GaAlCl4 in Pnna / r2SCAN+rVV10 / first-neighbor distance r(Al–Cl) 2.15 Å / first-neighbor distance r(Ga–Cl) 3.09 Å
Sn3Pt4PdCa2 in No. 115 / r²SCAN / occupation n_5p per Sn atom 2.9 / tin 5p band centre (filled states only, Fermi level at zero) -3.66 eV
Zn2NpO10P2 in No. 12 / r2SCAN shifted to the HSE06 gap / absorption threshold for vertical transitions at α = 1 μm⁻¹ 3.84 eV / calculated absorption onset energy minus bandgap 0.57 eV / absorption threshold for vertical transitions at α = 10 μm⁻¹ 4.25 eV / α_dir(589 nm) 0.00 per μm / ideal solar conversion efficiency of a 0.5 micron thick PV cell without phonon-assisted absorption 0.2 %
CsC4O3SF9 in No. 4 / r2SCAN+rVV10 / conduction-band effective mass 3.50 m_e
InTi4C in No. 63 / r²SCAN / first-neighbor distance r(Ti–C) 2.08 Å / first-neighbor distance r(Ti–In) 2.97 Å
ScAc3P2N6 in No. 164 / r2SCAN shifted to the HSE06 gap / n(0) 2.64 / clamped-ion dielectric permittivity ε(∞) 6.95 / real refractive index (589 nm) 2.97 / long-wavelength Δn 0.038 / birefringence (λ = 589 nm) 0.024 / absorption threshold for vertical transitions at α = 1 μm⁻¹ 2.10 eV
Al8Au5Y2Si2 in No. 65 / r²SCAN (remark: metallic, and in good metals electrons carry most of the heat) / Pugh's ratio B/G 2.48 / longitudinal wave velocity 4.85 km s⁻¹ / transverse wave speed c_T 2.49 km s⁻¹ / average speed of sound 2.79 km s⁻¹ / Debye temperature (Θ_D) 312 K / κ_min 0.78 W/m-K
Au2SrSiS4 in No. 23 / r2SCAN+rVV10 / stiffness matrix element C11 96.3 GPa / stiffness matrix element C12 21.0 GPa / stiffness matrix element C13 34.2 GPa / stiffness matrix element C22 62.3 GPa / stiffness matrix element C23 26.3 GPa / stiffness matrix element C33 36.5 GPa